First-principles data

r²SCAN predicts that WC-type ZrS has a crystal density of 5.72 g/cm3, a cohesive energy per atom of 6.18 eV/atom and an electronic DOS g(E_F) of 0.071 per eV per atom.
r²SCAN predicts that MoPbO4 in P213, no. 198 has a crystal density of 6.14 g/cm3, an energy relative to competing phases of 30 meV/atom and a cohesive energy per atom of 5.23 eV/atom. Measurements on MoPbO4 (wulfenite, I41/a) find a density of 6.815 g/cm³ (calculated from X-ray cell).